First-principles data

crystal & case & theory & remark & result \\
\hline
oxygen vacancy in amorphous In–Ga–Zn–O (In:Ga:Zn = 4:1:1) & averaged over all O with 1 In and 2 Ga nearest neighbours & r2SCAN & a learned potential made the glass; not checked against measurements & energy relative to the average O site, charge +2 0.16 eV \\
Mo(110), with half a layer of O in threefold hollows (2×1) & C atom (in C3H3N2; bonded to 2 N, and to 2 Mo of the surface) of reacted imidazole (split into C3H3N2 (on Mo) and H (on Mo)), coverage 0.89 per nm² & RPBE ΔSCF on r2SCAN+rVV10 geometries & its lab check passed, but had no case like this; other products may be lower & C 1s binding energy (referenced to the Fermi level, calibrated to one measured line) 285.15 eV \\